DFT results

At the r²SCAN level, aluminum replacing silicon at the interface between PtSi(001) and Si(001) (at a coverage of 0.84 × 10¹⁴ atoms cm⁻²) (remark: the Fermi level reaches a band edge; an idealized interface; this method failed its lab check) shows a change in the conduction-band Schottky barrier with dopant segregation (doped − undoped) of -0.09 eV. According to r²SCAN, Si(001)/Sc3Si5(11-20) heterointerface with In atoms occupying Si sites (at a coverage of 0.56 × 10¹⁴ atoms cm⁻²) (remark: an idealized interface; this method failed its lab check) has a change in the conduction-band Schottky barrier with dopant segregation (doped − undoped) of 0.09 eV.